{"formula": "Mg5FeO6", "sg": "C2/m", "case": "interstitial H", "xc": "r²SCAN+U", "binding energy of one added H atom [eV]": -2.85, "volume that one added H atom takes up [Å³]": 5.7, "change of the cell's net moment with one H atom added [μB]": 1}
{"formula": "tetragonal Au₁₇In₃₆Pd", "sg": "P4/mmm, #123", "case": "point defect Hᵢ", "xc": "r²SCAN", "binding energy of one added H atom [eV]": -0.73, "volume that one added H atom takes up [Å³]": 2.2, "change of the cell's net moment with one H atom added [μB]": 0.00}